Computed values

compound & symmetry & system & functional & remark & DOS within ~0.4 eV of E$_{F}$ [states/eV per atom] \\
\hline
CoNi$_{2}$Si$_{6}$ (cobalt nickel silicide) & P-3m1 & - & LAK & - & 0.165 \\
TiAlC2 & R-3m & B substituting for C, 1 in 14 & GGA-PBE & - & 0.390 \\
CaIn$_{2}$ intermetallic & P6$_{3}$/mmc & Ga replacing In (Ga$_\text{In}$), doped with 6.25% gallium and biaxially strained by -2.4% in the (0001) plane & GGA-PBEsol & doubtful: the k-mesh, or the interpolation on it, may be too coarse & 0.150 \\
TaMoS$_{4}$ (tantalum molybdenum sulfide) & - & Sb replacing Mo (Sb$_\text{Mo}$) in a sheet, doped with 25% antimony & GGA-PBEsol & - & 0.320 \\
TaMoS$_{3}$Se & P3m1 & P replacing S (P$_\text{S}$) (site 1 of 3), 1 of 12 replaced & r²SCAN & - & 0.327 \\
HfZr$_{2}$CN$_{2}$ & P3m1 & P replacing C (P$_\text{C}$), doped with 25% phosphorus & GGA-PBEsol & - & 0.302 \\
Sc$_{2}$TeSe & P3m1 & I replacing Te (I$_\text{Te}$) (site 2 of 3), 1 of 9 replaced & r²SCAN & - & 0.561 \\
rock-salt scandium nitride & Fm-3m & - & GGA-PBEsol & - & 0.040 \\